Q: What does DFT-LDA give for half-Heusler TaFeSb (F-43m) (-0.5% equibiaxial strain in (001)) (remark: doubtful)?
A: The CBM effective mass is 0.32 m₀.

Task: estimate the DFT (PBE) result for LiLaHfTiO6 (F-43m) (pressure: 5 GPa) (remark: doubtful).
Answer: CBM effective mass 0.64 m₀

Q: What does MS2 give for Rb2Na2PBr (P4mm)?
A: The CBM effective mass is 0.20 m₀.

Q: What does vdW-DF-cx give for ReO3-type aluminium fluoride (-2% equibiaxial strain in (001))?
A: The CBM effective mass is 0.57 m₀.

Task: estimate the DFT (PBE) result for LaNbO4 (P-4m2) (on the lattice of YNbO4).
Answer: CBM effective mass 0.78 m₀

Task: estimate the DFT (PBEsol) result for Zn3MoN4 (P21).
Answer: CBM effective mass 0.91 m₀

Task: estimate the DFT-LDA result for In5Sc3N8 (P-42m).
Answer: CBM effective mass 0.27 m₀

Q: What does DFT (PBE) give for InAl3P2As2 (R3m) (-0.75% equibiaxial strain in (0001))?
A: The CBM effective mass is 0.34 m₀.

Q: What does DFT (PBE) give for LaLuAl2O6 (I-42m)?
A: The CBM effective mass is 0.64 m₀.

Task: estimate the r2SCAN+rVV10 result for WCrO6 (Amm2).
Answer: CBM effective mass 0.60 m₀

Task: estimate the optB88-vdW result for ScInN2 (C2/m).
Answer: CBM effective mass 0.47 m₀

Task: estimate the DFT (PBE) result for BST50 (P4/mmm) (under +6.75% shear between [110] and [001]).
Answer: CBM effective mass 0.58 m₀

Q: What does DFT (PBE) give for Sc6InAlN8 (Pmmm) (+0.75% [100] uniaxial strain)?
A: The CBM effective mass is 0.27 m₀.

Q: What does PBEsol+D3 give for Ga3AlN4 (Pm) (at 20 GPa)?
A: The CBM effective mass is 0.25 m₀.

Task: estimate the r2SCAN meta-GGA result for SiH (P-3m1).
Answer: CBM effective mass 0.30 m₀

Task: estimate the AM05 result for hafnium silicate (Ima2) (-1% [100] uniaxial strain).
Answer: CBM effective mass 2.38 m₀

Task: estimate the DFT (PBEsol) result for GeSiO4 (P2) (-0.5% [001] uniaxial strain).
Answer: CBM effective mass 0.51 m₀

Q: What does PBEsol+U+D3 give for lithium aluminum oxide (R-3m)?
A: The CBM effective mass is 0.47 m₀.

Task: estimate the PBE+D3 result for BeBr2 (Ibam) (remark: doubtful: the result may have an error that comes from the set-up or the analysis).
Answer: CBM effective mass 0.42 m₀

Q: What does TPSS give for Cd2Mg3Se3Te2 (R3m)?
A: The CBM effective mass is 0.15 m₀.

Q: What does DFT (PBEsol) give for Sr2HfTiO6 (I4/m) (remark: doubtful)?
A: The CBM effective mass is 0.76 m₀.

Q: What does DFT (PBEsol) give for rutile titanium dioxide (P42/mnm) (biaxially strained by +1.5% in the (001) plane, cell otherwise fixed) (remark: doubtful)?
A: The CBM effective mass is 0.83 m₀.
Experiment gives unstrained TiO2 (anatase, I41/amd) an electron mass of 1 m_e (single crystal).

Q: What does r2SCAN meta-GGA give for a sheet of SnCdSe2 (+1.5% uniaxial strain along a shortest lattice vector)?
A: The CBM effective mass is 0.33 m₀.

Q: What does DFT (PBE) give for Ga5AlP6 (Cm) (-2% [010] uniaxial strain)?
A: The CBM effective mass is 0.34 m₀.